r2SCAN meta-GGA predicts that BaCu2S4 (space group P42/mnm, tetragonal) has a magnetic moment per atom of 0.00 μ_B/atom.
r2SCAN meta-GGA predicts that Cs2Mn4SnTe3 (space group Amm2) has a magnetic moment per atom of 0.00 μ_B/atom.
DFT (PBE) gives TiNi4Zn (space group Amm2, orthorhombic) a magnetic moment per atom of 0.00 μ_B/atom.
r2SCAN+rVV10 predicts that ordered Mg0.5Cd0.5Zr3 (space group P4/mmm, tetragonal) has a magnetic moment per atom of 0.00 μ_B/atom.
DFT (PBE) gives Cs2Rb7I9 (space group Fmmm, orthorhombic) a magnetic moment per atom of 0.00 μ_B/atom.
r2SCAN+U predicts that LiMg2CoO4 (space group R-3m, rhombohedral) has a magnetic moment per atom of 0.00 μ_B/atom.
r2SCAN meta-GGA gives ZrPSe (space group P4/nmm, tetragonal) a magnetic moment per atom of 0.00 μ_B/atom.
r2SCAN meta-GGA predicts that Hf5Si3B (space group P63/mcm, hexagonal) has a magnetic moment per atom of 0.00 μ_B/atom.